Calculated properties

β-Si3N4(0001) terminated with 6.0 NH2 and 6.0 NH groups per nm², reaction N-H* + SiMe3(NEt2) → N-SiMe3* + HNEt2 (first ligand exchange), lateral cell area of 1.50 nm²
functional: r2SCAN+rVV10
formed Si-N bond length in the final state (FS): 1.72 Å